First-principles data

formula, symmetry, case, theory, specific surface energy [J/m²]
LiHg2GaS4, I-42m, (001) surface, r2SCAN+rVV10, 0.4